Calculated properties

trigonal Ba2NF in P-3m1, +4.5% biaxial strain in the (0001) plane; GLLB-SC; electron band mass 0.37 m_e
orthorhombic SiO2 in Ima2; DFT-PBEsol; electron band mass 0.61 m_e [experiment: SiO2 (amorphous): electron mass = 0.5 m_e (film, tunnelling effective mass, thermally grown thin oxide, Fowler-Nordheim tunnelling)]
HfMoO5 in Pmn21, at 6 GPa; DFT-PBE; electron band mass 1.03 m_e
triclinic Cd3Br4Cl2 in P-1, -1.2% biaxial strain in the (100) plane; r²SCAN+D3(BJ); electron band mass 0.32 m_e
Sr6CN2S in P4/mmm; DFT (r2SCAN); electron band mass 0.11 m_e
tetragonal MgSn5O6 in P4mm; DFT (LDA); electron band mass 0.33 m_e
orthorhombic NaOH; SCAN; electron band mass 0.50 m_e
monoclinic Sr2SiN2Cl2 in C2/m; DFT (LDA); electron band mass 0.42 m_e
tetragonal Ga2YLaO6 in P4/mmm, at 12 GPa; DFT (LDA); electron band mass 0.53 m_e
trigonal AlGaAs2 in P3m1, +1.5% biaxial strain in the (0001) plane, other dimensions held; DFT-PBE; electron band mass 0.06 m_e
monoclinic RbGeI3 in P2_1/m; DFT-PBE; electron band mass 0.60 m_e
orthorhombic B4N3P in Imm2; PBE+D3(BJ); electron band mass 0.34 m_e
rhombohedral GaScO3 in R32, at 4 GPa; PBEsol+D3(BJ); electron band mass 0.48 m_e
tetragonal HfAl2PbO6 in P4/mmm, at 4 GPa; RPBE; electron band mass 0.51 m_e
trigonal GaIn3Se2S2 in P3m1, +3% biaxial strain in the (0001) plane; r²SCAN+D3(BJ); electron band mass 0.16 m_e
trigonal Pb5MgSe3Te3 in P3m1; DFT-PBEsol; electron band mass 0.38 m_e
trigonal ZnCdMgSe3 in P3m1; WC; electron band mass 0.10 m_e
MgZn2O3 in Imm2; mBJ; electron band mass 0.38 m_e
monoclinic Zn4Cd3MgO8 in Pm, +1.5% uniaxial strain along [001]; DFT-PBEsol (remark: doubtful: the gap is so narrow that the bands may be inverted); electron band mass 0.09 m_e
HfTiS4 in P-4m2; DFT-PBE (remark: doubtful: the gap is so narrow that the bands may be inverted); electron band mass 0.14 m_e
zircon-type VLuO4 in I4_1/amd, +1.5% uniaxial strain along [001]; DFT (r2SCAN); electron band mass 1.18 m_e
trigonal Al5BP6 in P3m1; DFT-PBEsol; electron band mass 0.22 m_e
CaSO4 in F-43m, -1% uniaxial strain along [111]; PBEsol+D3(BJ); electron band mass 0.52 m_e
MgZnCl4 in Cmmm; DFT-PBE; electron band mass 0.38 m_e